crystal	symmetry	case	functional	result
SnIrY2	Fm-3m	-	r²SCAN+rVV10	magnetic moment 0.0 μB/atom
CuMo6S8	P1	-	a learned potential, on a structure that the potential relaxed and DFT didn't	volume by a learned potential, on a structure that it relaxed and DFT didn't 17.74 Å³ per atom; formation energy by a learned potential, on a structure that it relaxed and DFT didn't -0.688 eV per atom; energy above rivals by a learned potential, on a structure that it relaxed and DFT didn't 68 meV per atom
AlAcSi	C2/m	-	r2SCAN	volume 25 Å³/atom
KBrF6 (potassium hexafluorobromate)	R-3m	-	r2SCAN	volume 15 Å³/atom
HfS2Cl2	P-1	-	HSE06+D3	calculated band gap 2.6 eV
Cu3TlSe2	C2/m	-	r2SCAN	magnetic moment 0.0 μB/atom
ThPBr	Pmmn	-	r²SCAN+D4	density 5.91 g/cm³
Zn3S2F2	I-4m2	-	r2SCAN	density 4.19 g/cm³; energy above competing phases 37 meV/atom; cohesive energy 3.36 eV/atom
10 µm of 2H-AlGaN2, doped to 2.9e16 cm⁻³	-	-	PBEsol	energy above the binaries 7.9 meV per atom
B2 cesium hydride	-	element: H, temperature: 600, vacancies: 2	PET-MAD, by classical dynamics	log10 of H's tracer diffusion coefficient (or its upper limit) at 600 K with 2% of its sites empty, in dynamics under a universal potential -5.58 cm²/s; log10 of H's ionic conductivity (or its upper limit) at 600 K with 2% of its sites empty, in dynamics under a universal potential -0.70 S/cm
ZnPt	Pm-3m	-	r2SCAN	calculated band gap 0.0 eV
TbCu4In	F-43m	-	r2SCAN	formation energy -0.3 eV/atom